{"formula": "silicon", "case": "Hf in an interstitial position (Hf(i)), charge +1, spin 3/2, about Td symmetry, nucleus: Hf with 10 Si at 2.51 to 2.80 Å, part of the defect and with the most spin", "xc": "DD-PBE0 on HSE06 geometries", "net spin on the atom (in its Voronoi cell) [electrons]": 0.687}
{"formula": "monoclinic hafnium oxide", "case": "substitutional Cr on the Hf site (Cr(Hf)), charge +1, spin 1/2, about C1 symmetry, nucleus: Hf with 7 O at 2.02 to 2.25 Å, 3.1 Å from the atom with the most spin", "xc": "HSE06", "net spin on the atom (in its Voronoi cell) [electrons]": 0.005, "net s spin on the atom (in its PAW sphere) [electrons]": 0.001, "net p spin on the atom (in its PAW sphere) [electrons]": 0.001, "net d spin on the atom (in its PAW sphere) [electrons]": 0.003}
{"formula": "4H-silicon carbide", "case": "B-B pair (B(Si)–B(Si)), 4H polytype, charge -1, spin 1/2, on the hexagonal site of Si and the hexagonal site of Si, about C1 symmetry, nucleus: C with 1 B at 1.67 Å and 2 Si at 1.87 Å, with the most spin", "xc": "r2SCAN on HSE06 geometries", "net spin on the atom (in its Voronoi cell) [electrons]": 0.586}
{"formula": "α-quartz silica", "case": "Hf-O pair (Hf(Si)–O(i)), charge -1, spin 1/2, about C1 symmetry, nucleus: Si with 4 O at 1.59 to 1.63 Å, 2.96 Å from the atom with the most spin", "xc": "DD-PBE0 on HSE06 geometries", "net spin on the atom (in its Voronoi cell) [electrons]": -0.001}
{"formula": "β-silicon nitride", "case": "substitutional Ga on the Si site (Ga(Si)), charge 0, spin 1/2, about Cs symmetry, nucleus: Si with 4 N at 1.73 to 1.74 Å, 3.35 Å from the atom with the most spin, mean of 4 alike", "xc": "PBEsol on HSE06 geometries", "net spin on the atom (in its Voronoi cell) [electrons]": 0.001}